We ran DFT-r2SCAN on BaSn<sub>2</sub>Te<sub>3</sub> [C2/c] and found that its lowest Γ-point phonon frequency excluding acoustic modes (imaginary reported as negative) is 21.92 cm^-1, its κ<sub>l</sub>,avg (300 K) is 0.786 W/m-K and its isotropic average of the lattice thermal conductivity tensor at 300 K in the absence of isotopic disorder is 0.790 W/m-K.
We ran DFT-HSE06 on Cd<sub>2</sub>OTe [I-42d] and found that its lowest Γ-point phonon frequency excluding acoustic modes (imaginary reported as negative) is 44.97 cm^-1.
We ran WC on MgHgSe2 [P-4m2] (+1.2% biaxial strain in the (001) plane) and found that its lowest Γ-point phonon frequency excluding acoustic modes (imaginary reported as negative) is 37.57 cm^-1.
We ran PET-OMat-S+D3(BJ) (machine-learned potential) on CuF<sub>3</sub> [C2/m] and found that its lowest Γ-point phonon frequency excluding acoustic modes (imaginary reported as negative) is 150.3 cm^-1.
When CdZn2STe2 [I-4m2] (-3% uniaxial strain along [001]) is calculated with DFT-HSE06, the lowest Γ-point phonon frequency excluding acoustic modes (imaginary reported as negative) is 41.29 cm^-1.
We ran DFT-r2SCAN on K<sub>4</sub>HCl<sub>2</sub>Br [P2/m] and found that its lowest Γ-point phonon frequency excluding acoustic modes (imaginary reported as negative) is 50.97 cm^-1, its average high-frequency dielectric constant is 2.368 and its long-wavelength refractive index n<sub>∞</sub> averaged over polarisation directions is 1.539.
We ran DFT-HSE06 on OsPdP [F-43m] (using the OsPdAs cell parameters) and found that its lowest Γ-point phonon frequency excluding acoustic modes (imaginary reported as negative) is 185.9 cm^-1.
When FeNi2Te4 [C2/m] (at 5 GPa) is calculated with DFT-r2SCAN, the lowest Γ-point phonon frequency excluding acoustic modes (imaginary reported as negative) is 60.67 cm^-1.
When BaAu<sub>2</sub>Ga<sub>2</sub> [I4/mmm] (uniaxially strained by +2.25% along [001], zero transverse strain) is calculated with PET-OMat-S (machine-learned potential), the lowest Γ-point phonon frequency excluding acoustic modes (imaginary reported as negative) is 50.34 cm^-1.
When ordered CdGeP<sub>1.5</sub>Sb<sub>0.5</sub> [C2] is calculated with PET-OMat-S (machine-learned potential), the lowest Γ-point phonon frequency excluding acoustic modes (imaginary reported as negative) is 55.49 cm^-1.
We ran DFT-r2SCAN on Ga7AlN8 [R3m] and found that its lowest Γ-point phonon frequency excluding acoustic modes (imaginary reported as negative) is 61.53 cm^-1, its κ<sub>l</sub>,avg (300 K) is 129.8 W/m-K, its lattice contribution to the thermal conductivity normal to the c axis at 300 K is 147.7 W/m-K, its phonon thermal conductivity along the c-axis at 300 K is 93.94 W/m-K and its isotropic average of the lattice thermal conductivity tensor at 300 K in the absence of isotopic disorder is 154.7 W/m-K.
We ran DFT-PBEsol on ordered PbS<sub>0.25</sub>Te<sub>0.75</sub> [C2/m] (-0.75% strain applied along the [010] axis) and found that its lowest Γ-point phonon frequency excluding acoustic modes (imaginary reported as negative) is 37.31 cm^-1.
We ran DFT-PBEsol on AgNi<sub>2</sub>AlO<sub>4</sub> [I-42m] and found that its lowest Γ-point phonon frequency excluding acoustic modes (imaginary reported as negative) is 55.55 cm^-1.
When antiperovskite Sc<sub>3</sub>InN (-1% strain applied along the [111] axis) is calculated with DFT-HSE06, the lowest Γ-point phonon frequency excluding acoustic modes (imaginary reported as negative) is 155.7 cm^-1.
We ran BEEF-vdW on AlSBr [C2/m] and found that its lowest Γ-point phonon frequency excluding acoustic modes (imaginary reported as negative) is 34.52 cm^-1.
When CoNi<sub>3</sub>Ga<sub>4</sub>Ge<sub>4</sub> [I-42m] (-2.4% strain applied along the [110] axis) is calculated with DFT-r2SCAN, the lowest Γ-point phonon frequency excluding acoustic modes (imaginary reported as negative) is 94.62 cm^-1.
We ran DFT-r2SCAN on Mg<sub>2</sub>PbZnSe<sub>4</sub> [I-42m] and found that its lowest Γ-point phonon frequency excluding acoustic modes (imaginary reported as negative) is 53.68 cm^-1.
We ran DFT-r2SCAN on Lu<sub>2</sub>BiPO<sub>6</sub> [R3m] and found that its lowest Γ-point phonon frequency excluding acoustic modes (imaginary reported as negative) is 56.64 cm^-1, its average high-frequency dielectric constant is 3.602, its long-wavelength refractive index n<sub>∞</sub> averaged over polarisation directions is 1.898 and its optical anisotropy Δn (n<sub>e</sub> − n<sub>o</sub>) is -0.030.
We ran DFT-r2SCAN on B19 MoIr [Pmma] (-1% uniaxial strain along [001]) and found that its lowest Γ-point phonon frequency excluding acoustic modes (imaginary reported as negative) is 89.94 cm^-1.
When NiPSe [Pmn2<sub>1</sub>] is calculated with MACE-MPA-0 (machine-learned potential), the lowest Γ-point phonon frequency excluding acoustic modes (imaginary reported as negative) is 105.2 cm^-1.
We ran DFT-PBEsol on CrB-type MoB ((001) biaxial strain, ε = -1.6%) and found that its lowest Γ-point phonon frequency excluding acoustic modes (imaginary reported as negative) is 225.3 cm^-1.
When InBiO<sub>4</sub> [Cmmm] (+1.5% (001) biaxial strain, out-of-plane dimension fixed) is calculated with DFT-PBEsol, the lowest Γ-point phonon frequency excluding acoustic modes (imaginary reported as negative) is 80.23 cm^-1.
We ran MACE-MPA-0 (machine-learned potential) on Y6BiO12 [R-3] (-2.4% uniaxial strain along [0001], other dimensions held) and found that its lowest Γ-point phonon frequency excluding acoustic modes (imaginary reported as negative) is 112.8 cm^-1.
We ran SevenNet-0 (machine-learned potential) on BSi<sub>2</sub>Sb [I-42d] and found that its lowest Γ-point phonon frequency excluding acoustic modes (imaginary reported as negative) is 70.14 cm^-1.
We ran DFT-r2SCAN on Ga5N2P2Sb [R3m] and found that its lowest Γ-point phonon frequency excluding acoustic modes (imaginary reported as negative) is 37.63 cm^-1.
We ran rVV10 on 3R-ZnIn<sub>2</sub>S<sub>4</sub> ((0001) biaxial strain, ε = +1.5%) and found that its lowest Γ-point phonon frequency excluding acoustic modes (imaginary reported as negative) is 31.96 cm^-1.
We ran DFT-r2SCAN on Ca<sub>2</sub>CdO<sub>3</sub> [Immm] and found that its lowest Γ-point phonon frequency excluding acoustic modes (imaginary reported as negative) is 122.2 cm^-1, its average high-frequency dielectric constant is 4.064 and its long-wavelength refractive index n<sub>∞</sub> averaged over polarisation directions is 2.016.
When AlGa3P2Sb2 [C2] (-2% biaxial strain in the (100) plane) is calculated with DFT-r2SCAN, the lowest Γ-point phonon frequency excluding acoustic modes (imaginary reported as negative) is 75.61 cm^-1, the average high-frequency dielectric constant is 11.21 and the long-wavelength refractive index n<sub>∞</sub> averaged over polarisation directions is 3.348.
We ran DFT-PBEsol on MgZn5S4Se2 [P3m1] (+1% biaxial strain in the (0001) plane) and found that its lowest Γ-point phonon frequency excluding acoustic modes (imaginary reported as negative) is 34.53 cm^-1, its average high-frequency dielectric constant is 6.100, its long-wavelength refractive index n<sub>∞</sub> averaged over polarisation directions is 2.470 and its optical anisotropy Δn (n<sub>e</sub> − n<sub>o</sub>) is -0.024.
When SrPbFeNbO<sub>6</sub> [F-43m] is calculated with DFT-HSE06 (remark: not the ground state), the lowest Γ-point phonon frequency excluding acoustic modes (imaginary reported as negative) is -114.4 cm^-1.
We ran PET-OMat-S (machine-learned potential) on Na<sub>2</sub>HgSiS<sub>4</sub> [I-42m] (using the Ag<sub>2</sub>HgSiS<sub>4</sub> cell parameters) and found that its lowest Γ-point phonon frequency excluding acoustic modes (imaginary reported as negative) is 26.94 cm^-1.
We ran DFT-r2SCAN on Co2AlSi2 [P-3m1] (+0.75% biaxial strain in the (10-10) plane) and found that its lowest Γ-point phonon frequency excluding acoustic modes (imaginary reported as negative) is 215.3 cm^-1.